Relaxed structures from a DFT study of these cases:
- a layer of atomic F on the Si-terminated TaSi2(10-12) surface; 9.8 F atoms/nm²
- subsurface interstitial F under the Si-terminated TaSi2(10-12) surface
- inward diffusion of F at the Si-terminated TaSi2(10-12) surface
- outward diffusion of F at the Si-terminated TaSi2(10-12) surface
- the transition state for diffusion of F into the Si-terminated TaSi2(10-12) surface

They can include metastable forms, forms that only their symmetry keeps from distorting, and reference structures, such as a clean host or a free molecule. Many lattices were held, and may come from another functional. Learned potentials proposed many of the starting structures, and made any amorphous part.

A slab (10 F, 52 Si and 24 Ta atoms), relaxed in rev-vdW-DF2 with the first 24 atoms held:
86
Lattice="9.6002 0 0 0 10.607 0 0 0 23.9" pbc="T T F"
Si 1.147 6.573 5.538
Si 5.947 6.573 5.538
Si 3.547 10.157 5.5
Si 8.347 10.157 5.5
Si 2.4 2.47 5.988
Si 7.2 2.47 5.988
Si 3.654 5.536 6.361
Si 8.454 5.536 6.361
Ta 1.2 9.047 6.38
Ta 6 9.047 6.38
Ta 0 1.433 6.81
Ta 4.8 1.433 6.81
Ta 1.2 4.425 7.24
Ta 6 4.425 7.24
Si 3.654 7.937 7.259
Si 8.454 7.937 7.259
Si 2.4 0.395 7.632
Si 7.2 0.395 7.632
Si 3.547 3.315 8.12
Si 8.347 3.315 8.12
Si 1.147 6.899 8.082
Si 5.947 6.899 8.082
Si 0 9.819 8.569
Si 4.8 9.819 8.569
Si 1.255 2.266 8.935
Si 6.055 2.265 8.929
Ta 3.585 5.785 8.971
Ta 8.39 5.789 8.982
Ta 2.387 8.775 9.413
Ta 7.185 8.776 9.413
Ta 3.595 1.162 9.837
Ta 8.409 1.17 9.825
Si 1.24 4.676 9.831
Si 6.052 4.671 9.818
Si 4.786 7.752 10.222
Si 9.592 7.751 10.224
Si 1.147 0.062 10.715
Si 5.95 0.069 10.717
Si 3.535 3.642 10.675
Si 8.355 3.658 10.676
Si 2.374 6.572 11.135
Si 7.171 6.583 11.146
Si 8.456 9.64 11.527
Ta 1.211 2.534 11.593
Ta 5.998 2.554 11.561
Si 3.652 9.64 11.554
Ta 4.779 5.536 11.944
Ta 9.587 5.575 11.992
Si 3.661 1.449 12.445
Si 8.469 1.431 12.401
Ta 1.194 8.537 12.412
Ta 5.973 8.515 12.411
Si 2.391 4.526 12.772
Si 7.225 4.481 12.769
Si 5.959 0.332 13.263
Si 3.509 7.413 13.272
Si 8.257 7.431 13.268
Si 1.195 0.358 13.365
Si 4.798 3.315 13.809
Si 0.017 3.264 13.874
Si 6.095 6.253 14.129
Ta 3.651 9.894 14.125
Ta 8.314 9.884 14.098
Si 1.271 6.403 14.219
Ta 7.18 2.298 14.405
Ta 2.414 2.271 14.586
Ta 3.665 5.304 14.896
Ta 8.435 5.311 14.87
Si 0.802 8.663 14.991
Si 9.419 1.245 15.332
Si 4.772 7.801 15.278
Si 4.899 1.272 15.377
Si 1.357 4.439 15.604
Si 6.219 9.609 15.689
Si 8.209 7.734 15.897
F 2.139 9.315 15.861
Si 6.534 4.143 16.221
F 2.377 1.724 16.454
F 3.864 6.983 16.516
F 4.9 4.575 16.588
F 0.121 4.636 16.765
F 9.493 1.365 16.948
F 4.935 1.631 16.974
F 6.228 9.853 17.304
F 8.431 8.073 17.481
F 6.93 3.85 17.764

A slab (10 F, 52 Si and 24 Ta atoms), relaxed in rev-vdW-DF2 with the first 24 atoms held:
86
Lattice="9.6002 0 0 0 10.607 0 0 0 23.9" pbc="T T F"
Si 1.147 6.573 5.538
Si 5.947 6.573 5.538
Si 3.547 10.157 5.5
Si 8.347 10.157 5.5
Si 2.4 2.47 5.988
Si 7.2 2.47 5.988
Si 3.654 5.536 6.361
Si 8.454 5.536 6.361
Ta 1.2 9.047 6.38
Ta 6 9.047 6.38
Ta 0 1.433 6.81
Ta 4.8 1.433 6.81
Ta 1.2 4.425 7.24
Ta 6 4.425 7.24
Si 3.654 7.937 7.259
Si 8.454 7.937 7.259
Si 2.4 0.395 7.632
Si 7.2 0.395 7.632
Si 3.547 3.315 8.12
Si 8.347 3.315 8.12
Si 1.147 6.899 8.082
Si 5.947 6.899 8.082
Si 0 9.819 8.569
Si 4.8 9.819 8.569
Si 1.25 2.269 8.948
Si 6.057 2.27 8.92
Ta 3.576 5.788 8.985
Ta 8.393 5.786 8.981
Ta 2.389 8.772 9.413
Ta 7.192 8.77 9.416
Ta 3.6 1.159 9.815
Ta 8.401 1.17 9.839
Si 1.235 4.683 9.843
Si 6.052 4.67 9.818
Si 4.797 7.749 10.216
Si 9.589 7.751 10.22
Si 1.146 0.071 10.707
Si 5.954 0.063 10.683
Si 3.536 3.644 10.663
Si 8.358 3.659 10.686
Si 2.378 6.581 11.159
Si 7.19 6.564 11.155
Ta 6.002 2.546 11.531
Si 8.475 9.652 11.522
Ta 1.193 2.54 11.634
Si 3.664 9.626 11.551
Ta 4.782 5.55 11.923
Ta 0.001 5.551 12.054
Si 3.696 1.416 12.386
Si 8.401 1.461 12.448
Ta 1.196 8.525 12.387
Ta 6.01 8.522 12.392
Si 2.431 4.528 12.787
Si 7.213 4.463 12.789
Si 5.921 0.381 13.182
Si 1.224 0.312 13.303
Si 3.531 7.436 13.296
Si 8.307 7.44 13.286
Si 4.82 3.287 13.777
Si 9.576 3.313 13.972
Si 6.077 6.301 14.061
Ta 3.654 9.913 14.135
Ta 8.306 9.906 14.086
Si 1.278 6.392 14.282
Ta 2.433 2.32 14.36
Ta 7.21 2.179 14.697
Ta 3.713 5.317 14.893
Ta 8.431 5.345 15.024
Si 0.709 8.599 15.027
Si 0.071 1.154 15.278
Si 4.962 7.956 15.303
Si 4.625 1.447 15.499
Si 6.135 4.36 15.582
Si 1.458 4.348 15.742
Si 7.52 7.956 15.727
Si 6.18 10.25 15.661
F 2.135 9.234 15.803
F 4.025 7.027 16.461
F 7.741 2.105 16.628
F 4.88 4.561 16.733
F 0.685 1.085 16.782
F 8.744 5.516 16.92
F 4.254 1.852 17.046
F 1.183 3.949 17.287
F 7.916 8.061 17.298
F 6.155 10.188 17.294

A slab (10 F, 52 Si and 24 Ta atoms), relaxed in rev-vdW-DF2 with the first 24 atoms held:
86
Lattice="9.6002 0 0 0 10.607 0 0 0 23.9" pbc="T T F"
Si 1.147 6.573 5.538
Si 5.947 6.573 5.538
Si 3.547 10.157 5.5
Si 8.347 10.157 5.5
Si 2.4 2.47 5.988
Si 7.2 2.47 5.988
Si 3.654 5.536 6.361
Si 8.454 5.536 6.361
Ta 1.2 9.047 6.38
Ta 6 9.047 6.38
Ta 0 1.433 6.81
Ta 4.8 1.433 6.81
Ta 1.2 4.425 7.24
Ta 6 4.425 7.24
Si 3.654 7.937 7.259
Si 8.454 7.937 7.259
Si 2.4 0.395 7.632
Si 7.2 0.395 7.632
Si 3.547 3.315 8.12
Si 8.347 3.315 8.12
Si 1.147 6.899 8.082
Si 5.947 6.899 8.082
Si 0 9.819 8.569
Si 4.8 9.819 8.569
Si 1.255 2.274 8.923
Si 6.055 2.274 8.923
Ta 3.586 5.786 8.979
Ta 8.386 5.786 8.979
Ta 2.387 8.768 9.422
Ta 7.187 8.768 9.422
Ta 3.6 1.165 9.829
Ta 8.401 1.165 9.829
Si 1.248 4.677 9.83
Si 6.048 4.677 9.83
Si 0.001 7.739 10.237
Si 4.801 7.739 10.237
Si 1.148 0.063 10.695
Si 5.948 0.064 10.695
Si 3.541 3.658 10.68
Si 8.341 3.658 10.68
Si 2.394 6.564 11.163
Si 7.194 6.564 11.163
Si 3.664 9.623 11.539
Si 8.464 9.623 11.539
Ta 1.193 2.549 11.551
Ta 5.993 2.549 11.551
Ta -0.001 5.547 11.99
Ta 4.799 5.547 11.99
Si 3.658 1.444 12.413
Si 8.458 1.444 12.413
Ta 1.219 8.51 12.414
Ta 6.019 8.511 12.414
Si 2.427 4.466 12.81
Si 7.227 4.467 12.81
Si 1.145 0.355 13.208
Si 5.945 0.355 13.208
Si 3.485 7.423 13.345
Si 8.285 7.423 13.345
Si 4.766 3.285 13.783
Si 9.566 3.285 13.783
Ta 3.594 9.956 14.1
Ta 8.394 9.956 14.1
Si 1.288 6.286 14.193
Si 6.088 6.286 14.193
Ta 2.352 2.227 14.482
Ta 7.152 2.227 14.482
Ta 3.718 5.269 14.968
Ta 8.518 5.269 14.968
Si 4.791 7.981 15.283
Si 9.591 7.981 15.283
Si 4.777 1.332 15.473
Si 9.577 1.331 15.473
Si 1.512 9.96 15.702
Si 6.312 9.961 15.702
Si 1.406 4.19 15.804
Si 6.206 4.19 15.804
F 4.119 7.039 16.557
F 8.919 7.039 16.557
F 4.773 4.375 16.724
F 9.573 4.376 16.725
F 2.312 5.133 16.906
F 7.113 5.132 16.906
F 4.438 1.652 17.055
F 9.239 1.652 17.055
F 1.554 9.893 17.336
F 6.354 9.894 17.336

A slab (10 F, 52 Si and 24 Ta atoms), relaxed in rev-vdW-DF2 with the first 24 atoms held:
86
Lattice="9.6002 0 0 0 10.607 0 0 0 23.9" pbc="T T F"
Si 1.147 6.573 5.538
Si 5.947 6.573 5.538
Si 3.547 10.157 5.5
Si 8.347 10.157 5.5
Si 2.4 2.47 5.988
Si 7.2 2.47 5.988
Si 3.654 5.536 6.361
Si 8.454 5.536 6.361
Ta 1.2 9.047 6.38
Ta 6 9.047 6.38
Ta 0 1.433 6.81
Ta 4.8 1.433 6.81
Ta 1.2 4.425 7.24
Ta 6 4.425 7.24
Si 3.654 7.937 7.259
Si 8.454 7.937 7.259
Si 2.4 0.395 7.632
Si 7.2 0.395 7.632
Si 3.547 3.315 8.12
Si 8.347 3.315 8.12
Si 1.147 6.899 8.082
Si 5.947 6.899 8.082
Si 0 9.819 8.569
Si 4.8 9.819 8.569
Si 1.249 2.266 8.941
Si 6.056 2.268 8.922
Ta 3.584 5.786 8.975
Ta 8.392 5.789 8.982
Ta 2.39 8.771 9.41
Ta 7.186 8.772 9.416
Ta 3.598 1.161 9.825
Ta 8.403 1.172 9.838
Si 1.241 4.678 9.831
Si 6.049 4.669 9.82
Si 4.794 7.75 10.224
Si 9.593 7.752 10.222
Si 1.148 0.06 10.721
Si 5.946 0.068 10.699
Si 3.535 3.643 10.66
Si 8.337 3.663 10.695
Si 2.378 6.579 11.141
Si 7.183 6.57 11.158
Ta 5.996 2.553 11.54
Si 8.458 9.643 11.531
Ta 1.192 2.541 11.615
Si 3.651 9.627 11.554
Ta 4.776 5.535 11.942
Ta 9.595 5.568 11.98
Si 3.669 1.437 12.41
Si 8.433 1.446 12.428
Ta 1.193 8.527 12.421
Ta 5.991 8.512 12.411
Si 7.222 4.445 12.845
Si 2.408 4.531 12.777
Si 5.918 0.355 13.215
Si 3.513 7.405 13.307
Si 8.295 7.428 13.277
Si 1.153 0.323 13.386
Si 4.807 3.311 13.766
Si 9.541 3.337 13.843
Si 6.103 6.297 14.07
Ta 3.616 9.898 14.122
Ta 8.292 9.906 14.103
Si 1.249 6.367 14.244
Ta 2.364 2.326 14.388
Ta 7.123 2.223 14.531
Ta 3.708 5.277 14.911
Ta 8.411 5.348 14.968
Si 0.774 8.629 15.008
Si 4.903 7.873 15.275
Si 4.698 1.35 15.365
Si 9.515 1.289 15.363
Si 1.423 4.359 15.625
Si 6.168 9.927 15.678
Si 8.129 7.863 15.869
F 2.133 9.263 15.862
F 4.029 6.938 16.486
Si 6.421 3.574 16.638
F 4.902 4.393 16.641
F 0.192 4.603 16.78
F 0.378 1.169 16.93
F 4.161 1.751 16.888
F 7.258 5.052 16.869
F 6.151 10.104 17.304
F 8.226 8.163 17.475
F 6.445 3.051 18.155

A slab (10 F, 52 Si and 24 Ta atoms), relaxed in rev-vdW-DF2 with the first 24 atoms held:
86
Lattice="9.6002 0 0 0 10.607 0 0 0 23.9" pbc="T T F"
Si 1.147 6.573 5.538
Si 5.947 6.573 5.538
Si 3.547 10.157 5.5
Si 8.347 10.157 5.5
Si 2.4 2.47 5.988
Si 7.2 2.47 5.988
Si 3.654 5.536 6.361
Si 8.454 5.536 6.361
Ta 1.2 9.047 6.38
Ta 6 9.047 6.38
Ta 0 1.433 6.81
Ta 4.8 1.433 6.81
Ta 1.2 4.425 7.24
Ta 6 4.425 7.24
Si 3.654 7.937 7.259
Si 8.454 7.937 7.259
Si 2.4 0.395 7.632
Si 7.2 0.395 7.632
Si 3.547 3.315 8.12
Si 8.347 3.315 8.12
Si 1.147 6.899 8.082
Si 5.947 6.899 8.082
Si 0 9.819 8.569
Si 4.8 9.819 8.569
Si 1.251 2.268 8.943
Si 6.056 2.27 8.924
Ta 3.584 5.785 8.973
Ta 8.39 5.79 8.981
Ta 2.39 8.772 9.411
Ta 7.189 8.769 9.416
Ta 3.601 1.165 9.823
Ta 8.405 1.173 9.834
Si 1.241 4.678 9.834
Si 6.047 4.67 9.819
Si 4.793 7.75 10.222
Si 9.592 7.75 10.224
Si 1.151 0.065 10.716
Si 5.95 0.067 10.694
Si 3.541 3.645 10.661
Si 8.338 3.664 10.697
Si 2.382 6.575 11.141
Si 7.184 6.567 11.161
Ta 6 2.549 11.54
Si 3.656 9.635 11.545
Si 8.461 9.655 11.53
Ta 1.193 2.541 11.622
Ta 4.78 5.535 11.948
Ta 9.597 5.568 11.984
Si 3.683 1.449 12.413
Si 8.427 1.456 12.425
Ta 1.197 8.525 12.413
Ta 5.99 8.522 12.403
Si 7.213 4.44 12.837
Si 2.421 4.525 12.775
Si 5.913 0.362 13.202
Si 3.521 7.414 13.287
Si 8.285 7.442 13.276
Si 1.176 0.315 13.355
Si 4.84 3.3 13.825
Si 9.547 3.307 13.874
Si 6.103 6.309 14.078
Ta 3.603 9.901 14.112
Ta 8.292 9.917 14.103
Si 1.303 6.373 14.219
Ta 2.375 2.329 14.385
Ta 7.163 2.152 14.551
Ta 3.715 5.299 14.907
Ta 8.44 5.38 14.905
Si 0.744 8.601 15.017
Si 9.593 1.243 15.337
Si 4.877 7.89 15.267
Si 4.664 1.351 15.365
Si 1.424 4.372 15.622
Si 6.162 9.916 15.661
F 2.115 9.25 15.848
Si 8.086 7.811 15.9
F 3.973 6.991 16.48
F 5.071 4.619 16.641
F 6.927 2.796 16.716
Si 6.772 4.511 16.691
F 0.168 4.636 16.76
F 0.3 1.213 16.945
F 4.358 1.802 16.92
F 6.14 10.105 17.286
F 8.205 8.181 17.488
F 6.966 4.805 18.259

A slab (10 F, 52 Si and 24 Ta atoms), relaxed in rev-vdW-DF2 with the first 24 atoms held:
86
Lattice="9.6002 0 0 0 10.607 0 0 0 23.9" pbc="T T F"
Si 1.147 6.573 5.538
Si 5.947 6.573 5.538
Si 3.547 10.157 5.5
Si 8.347 10.157 5.5
Si 2.4 2.47 5.988
Si 7.2 2.47 5.988
Si 3.654 5.536 6.361
Si 8.454 5.536 6.361
Ta 1.2 9.047 6.38
Ta 6 9.047 6.38
Ta 0 1.433 6.81
Ta 4.8 1.433 6.81
Ta 1.2 4.425 7.24
Ta 6 4.425 7.24
Si 3.654 7.937 7.259
Si 8.454 7.937 7.259
Si 2.4 0.395 7.632
Si 7.2 0.395 7.632
Si 3.547 3.315 8.12
Si 8.347 3.315 8.12
Si 1.147 6.899 8.082
Si 5.947 6.899 8.082
Si 0 9.819 8.569
Si 4.8 9.819 8.569
Si 1.246 2.268 8.942
Si 6.053 2.264 8.93
Ta 3.575 5.79 8.989
Ta 8.392 5.784 8.975
Ta 2.389 8.768 9.402
Ta 7.187 8.776 9.402
Ta 3.603 1.166 9.826
Ta 8.402 1.17 9.83
Si 1.244 4.677 9.836
Si 6.047 4.666 9.814
Si 9.594 7.743 10.212
Si 4.791 7.753 10.217
Si 1.151 0.058 10.718
Si 5.946 0.066 10.696
Si 3.545 3.65 10.67
Si 8.342 3.661 10.706
Si 7.184 6.577 11.13
Si 2.406 6.588 11.199
Si 3.643 9.627 11.542
Si 8.466 9.643 11.513
Ta 1.206 2.533 11.607
Ta 5.996 2.548 11.551
Ta 4.802 5.563 11.934
Ta 0.021 5.548 12.01
Si 3.68 1.432 12.423
Si 8.444 1.426 12.435
Ta 1.18 8.53 12.389
Ta 5.99 8.512 12.413
Si 2.436 4.511 12.794
Si 7.149 4.515 12.816
Si 5.926 0.379 13.232
Si 8.317 7.405 13.209
Si 1.155 0.346 13.358
Si 3.558 7.407 13.37
Si 4.795 3.376 13.828
Si 9.564 3.315 13.862
Ta 8.336 9.842 14.089
Ta 3.583 9.909 14.095
Si 6.003 6.386 14.201
Si 1.223 6.333 14.322
Ta 2.405 2.337 14.405
Ta 7.145 2.306 14.509
Ta 8.359 5.313 14.891
Ta 3.641 5.356 15.031
Si 0.802 8.598 14.982
Si 5.918 8.832 15.039
Si 9.485 1.256 15.331
Si 4.748 1.304 15.367
Si 1.302 4.303 15.703
Si 8.093 7.766 15.816
F 2.195 9.219 15.802
Si 7.09 0.301 16.062
Si 6.662 3.56 16.71
F 3.545 6.336 16.676
F 0.519 1.162 16.841
F 5.207 4.344 16.84
F 7.674 4.948 16.944
F 4.409 1.619 16.958
F 0.771 4.215 17.243
F 8.242 8.034 17.42
F 7.129 0.049 17.649
F 6.836 2.933 18.176

A slab (10 F, 52 Si and 24 Ta atoms), relaxed in rev-vdW-DF2 with the first 24 atoms held:
86
Lattice="9.6002 0 0 0 10.607 0 0 0 23.9" pbc="T T F"
Si 1.147 6.573 5.538
Si 5.947 6.573 5.538
Si 3.547 10.157 5.5
Si 8.347 10.157 5.5
Si 2.4 2.47 5.988
Si 7.2 2.47 5.988
Si 3.654 5.536 6.361
Si 8.454 5.536 6.361
Ta 1.2 9.047 6.38
Ta 6 9.047 6.38
Ta 0 1.433 6.81
Ta 4.8 1.433 6.81
Ta 1.2 4.425 7.24
Ta 6 4.425 7.24
Si 3.654 7.937 7.259
Si 8.454 7.937 7.259
Si 2.4 0.395 7.632
Si 7.2 0.395 7.632
Si 3.547 3.315 8.12
Si 8.347 3.315 8.12
Si 1.147 6.899 8.082
Si 5.947 6.899 8.082
Si 0 9.819 8.569
Si 4.8 9.819 8.569
Si 1.25 2.264 8.936
Si 6.058 2.267 8.925
Ta 3.586 5.784 8.969
Ta 8.392 5.79 8.986
Ta 2.387 8.773 9.407
Ta 7.181 8.78 9.408
Ta 3.594 1.161 9.836
Ta 8.41 1.172 9.828
Si 1.241 4.674 9.832
Si 6.055 4.666 9.819
Si 4.787 7.749 10.223
Si 9.592 7.752 10.216
Si 1.146 0.06 10.717
Si 5.942 0.074 10.708
Si 3.527 3.639 10.675
Si 8.357 3.659 10.694
Si 2.378 6.566 11.138
Si 7.171 6.582 11.144
Si 8.458 9.637 11.524
Ta 1.207 2.542 11.583
Ta 6.008 2.557 11.556
Si 3.639 9.632 11.55
Ta 4.778 5.524 11.936
Ta 9.585 5.591 11.985
Si 8.468 1.436 12.42
Si 3.651 1.452 12.44
Ta 1.179 8.517 12.416
Ta 5.99 8.516 12.404
Si 2.379 4.539 12.789
Si 7.227 4.484 12.806
Si 5.978 0.338 13.251
Si 3.519 7.399 13.273
Si 8.256 7.433 13.275
Si 1.173 0.352 13.421
Si 4.773 3.305 13.751
Si 0.012 3.272 13.865
Si 6.098 6.316 14.06
Ta 3.619 9.899 14.106
Ta 8.358 9.885 14.077
Si 1.233 6.468 14.251
Ta 7.128 2.304 14.444
Ta 2.414 2.279 14.584
Ta 3.712 5.289 14.899
Ta 8.463 5.274 14.939
Si 1.337 8.941 15.057
Si 4.747 7.839 15.284
Si 4.898 1.186 15.418
Si 9.356 1.272 15.395
Si 1.399 4.476 15.557
Si 8.881 7.857 15.709
Si 6.273 9.613 15.672
F 2.358 1.9 16.486
F 3.976 6.886 16.529
Si 6.456 3.653 16.578
F 4.885 4.344 16.641
F 7.201 5.222 16.742
F 0.177 4.585 16.758
F 9.541 1.272 17.004
F 4.821 1.436 17.043
F 8.68 7.913 17.325
F 6.354 9.722 17.299
F 6.654 3.21 18.103

A slab (10 F, 52 Si and 24 Ta atoms), relaxed in rev-vdW-DF2 with the first 24 atoms held:
86
Lattice="9.6002 0 0 0 10.607 0 0 0 23.9" pbc="T T F"
Si 1.147 6.573 5.538
Si 5.947 6.573 5.538
Si 3.547 10.157 5.5
Si 8.347 10.157 5.5
Si 2.4 2.47 5.988
Si 7.2 2.47 5.988
Si 3.654 5.536 6.361
Si 8.454 5.536 6.361
Ta 1.2 9.047 6.38
Ta 6 9.047 6.38
Ta 0 1.433 6.81
Ta 4.8 1.433 6.81
Ta 1.2 4.425 7.24
Ta 6 4.425 7.24
Si 3.654 7.937 7.259
Si 8.454 7.937 7.259
Si 2.4 0.395 7.632
Si 7.2 0.395 7.632
Si 3.547 3.315 8.12
Si 8.347 3.315 8.12
Si 1.147 6.899 8.082
Si 5.947 6.899 8.082
Si 0 9.819 8.569
Si 4.8 9.819 8.569
Si 1.247 2.267 8.926
Si 6.06 2.27 8.926
Ta 3.584 5.787 8.972
Ta 8.388 5.788 8.987
Ta 2.391 8.768 9.409
Ta 7.181 8.777 9.413
Ta 3.598 1.168 9.826
Ta 8.403 1.17 9.847
Si 1.24 4.677 9.83
Si 6.05 4.674 9.822
Si 4.795 7.74 10.232
Si 9.587 7.75 10.208
Si 1.149 0.061 10.711
Si 5.94 0.069 10.703
Si 3.544 3.648 10.674
Si 8.334 3.658 10.703
Si 2.381 6.558 11.135
Si 7.186 6.574 11.161
Ta 5.996 2.558 11.543
Si 3.66 9.637 11.541
Si 8.464 9.628 11.531
Ta 1.207 2.546 11.568
Ta 4.79 5.538 11.958
Ta 9.591 5.56 11.999
Si 3.668 1.461 12.409
Ta 1.192 8.496 12.388
Ta 6.009 8.523 12.397
Si 8.455 1.435 12.491
Si 2.4 4.525 12.801
Si 7.189 4.448 12.851
Si 5.983 0.381 13.224
Si 1.164 0.326 13.309
Si 3.503 7.417 13.261
Si 8.282 7.435 13.285
Si 4.818 3.302 13.801
Si 9.567 3.341 13.752
Si 6.11 6.361 14.105
Ta 3.6 9.939 14.101
Ta 8.416 9.89 14.09
Si 1.242 6.424 14.288
Ta 2.366 2.286 14.429
Ta 7.131 2.271 14.618
Ta 3.704 5.311 14.904
Ta 8.45 5.298 14.939
Si 1.331 8.906 15.016
Si 4.768 7.954 15.234
Si 4.761 1.328 15.429
Si 1.418 4.33 15.599
Si 0.229 1 15.651
Si 6.361 10.051 15.714
Si 8.888 7.844 15.754
F 8.583 1.998 16.373
F 4.011 6.992 16.486
Si 6.362 3.749 16.62
F 4.829 4.5 16.673
F 0.146 4.561 16.731
F 7.211 5.228 16.83
F 4.151 1.786 16.91
F 0.809 0.476 17.089
F 6.322 9.897 17.34
F 8.724 7.995 17.369
F 6.465 3.219 18.13

A slab (10 F, 52 Si and 24 Ta atoms), relaxed in rev-vdW-DF2 with the first 24 atoms held:
86
Lattice="9.6002 0 0 0 10.607 0 0 0 23.9" pbc="T T F"
Si 1.147 6.573 5.538
Si 5.947 6.573 5.538
Si 3.547 10.157 5.5
Si 8.347 10.157 5.5
Si 2.4 2.47 5.988
Si 7.2 2.47 5.988
Si 3.654 5.536 6.361
Si 8.454 5.536 6.361
Ta 1.2 9.047 6.38
Ta 6 9.047 6.38
Ta 0 1.433 6.81
Ta 4.8 1.433 6.81
Ta 1.2 4.425 7.24
Ta 6 4.425 7.24
Si 3.654 7.937 7.259
Si 8.454 7.937 7.259
Si 2.4 0.395 7.632
Si 7.2 0.395 7.632
Si 3.547 3.315 8.12
Si 8.347 3.315 8.12
Si 1.147 6.899 8.082
Si 5.947 6.899 8.082
Si 0 9.819 8.569
Si 4.8 9.819 8.569
Si 1.237 2.263 8.94
Si 6.054 2.264 8.938
Ta 3.581 5.793 8.983
Ta 8.395 5.786 8.98
Ta 2.391 8.767 9.396
Ta 7.186 8.778 9.397
Ta 3.597 1.166 9.822
Ta 8.403 1.164 9.829
Si 1.255 4.678 9.839
Si 6.058 4.675 9.818
Si 9.588 7.745 10.214
Si 4.799 7.754 10.246
Si 1.15 0.043 10.726
Si 5.936 0.063 10.701
Si 3.537 3.653 10.662
Si 8.344 3.662 10.689
Si 7.18 6.605 11.145
Si 2.421 6.602 11.203
Si 3.63 9.625 11.536
Si 8.455 9.625 11.513
Ta 1.217 2.531 11.593
Ta 6.007 2.567 11.562
Ta 4.792 5.552 11.93
Ta 0.001 5.577 11.976
Si 3.684 1.445 12.397
Si 8.449 1.413 12.435
Ta 1.131 8.489 12.424
Ta 5.997 8.531 12.485
Si 2.419 4.523 12.808
Si 7.171 4.548 12.813
Si 5.964 0.432 13.203
Si 8.259 7.363 13.318
Si 1.132 0.315 13.392
Si 3.575 7.436 13.435
Si 9.587 3.315 13.784
Si 4.772 3.375 13.802
Ta 3.595 9.964 14.043
Si 6.005 6.318 14.146
Ta 8.351 9.835 14.075
Si 1.228 6.376 14.254
Ta 2.413 2.268 14.408
Ta 7.154 2.352 14.506
Ta 8.451 5.241 14.953
Ta 3.651 5.375 15.046
Si 1.491 8.847 15.064
Si 5.83 9.061 15.132
Si 9.471 1.281 15.33
Si 4.83 1.223 15.408
Si 1.37 4.282 15.57
Si 9.059 7.889 15.709
Si 7.208 0.326 16.083
F 5.878 8.145 16.492
Si 6.537 3.689 16.643
F 3.528 6.383 16.674
F 4.983 4.283 16.764
F 0.165 4.501 16.767
F 7.29 5.24 16.824
F 0.488 1.253 16.854
F 4.505 1.518 17.004
F 8.752 7.822 17.302
F 7.294 0.096 17.672
F 6.8 3.137 18.123

A slab (10 F, 52 Si and 24 Ta atoms), relaxed in rev-vdW-DF2 with the first 24 atoms held:
86
Lattice="9.6002 0 0 0 10.607 0 0 0 23.9" pbc="T T F"
Si 1.147 6.573 5.538
Si 5.947 6.573 5.538
Si 3.547 10.157 5.5
Si 8.347 10.157 5.5
Si 2.4 2.47 5.988
Si 7.2 2.47 5.988
Si 3.654 5.536 6.361
Si 8.454 5.536 6.361
Ta 1.2 9.047 6.38
Ta 6 9.047 6.38
Ta 0 1.433 6.81
Ta 4.8 1.433 6.81
Ta 1.2 4.425 7.24
Ta 6 4.425 7.24
Si 3.654 7.937 7.259
Si 8.454 7.937 7.259
Si 2.4 0.395 7.632
Si 7.2 0.395 7.632
Si 3.547 3.315 8.12
Si 8.347 3.315 8.12
Si 1.147 6.899 8.082
Si 5.947 6.899 8.082
Si 0 9.819 8.569
Si 4.8 9.819 8.569
Si 1.248 2.276 8.939
Si 6.052 2.265 8.928
Ta 3.59 5.783 8.984
Ta 8.397 5.78 8.991
Ta 2.374 8.781 9.403
Ta 7.188 8.76 9.416
Ta 3.615 1.174 9.812
Ta 8.395 1.17 9.835
Si 1.245 4.689 9.832
Si 6.044 4.658 9.826
Si 4.793 7.74 10.215
Si 9.593 7.749 10.234
Si 1.15 0.103 10.68
Si 5.957 0.056 10.699
Si 3.54 3.651 10.698
Si 8.323 3.655 10.719
Si 7.189 6.546 11.155
Si 2.409 6.582 11.152
Si 3.663 9.638 11.482
Si 8.477 9.627 11.526
Ta 6.002 2.527 11.557
Ta 1.184 2.586 11.595
Ta 4.81 5.542 11.976
Ta 9.595 5.537 11.997
Si 3.691 1.44 12.406
Si 8.428 1.437 12.443
Ta 5.975 8.479 12.395
Ta 1.251 8.587 12.372
Si 7.16 4.424 12.882
Si 2.462 4.486 12.861
Si 5.936 0.294 13.228
Si 1.129 0.418 13.222
Si 3.638 7.415 13.329
Si 8.174 7.388 13.303
F 1.102 6.782 13.638
Si 4.829 3.263 13.849
Si 9.566 3.356 13.844
Ta 3.471 9.901 14.002
Ta 8.437 9.866 14.094
Si 6.089 6.39 14.182
Ta 2.406 2.264 14.425
Ta 7.151 2.101 14.602
Ta 3.769 5.282 14.995
Ta 8.352 5.282 14.964
Si 1.205 9.293 15.125
Si 5.06 8.316 15.342
Si 4.757 1.205 15.388
Si 1.37 6.588 15.432
Si 0.07 1.21 15.463
Si 1.353 4.228 15.736
Si 8.728 7.801 15.772
Si 6.64 10.103 15.988
F 4.35 7.211 16.496
Si 6.514 3.513 16.7
F 5.032 4.424 16.691
F 4.195 1.672 16.889
F 7.478 4.947 16.94
F 0.244 1.094 17.086
F 0.644 4.006 17.207
F 8.733 8.024 17.395
F 6.836 10.23 17.593
F 6.479 3.028 18.226
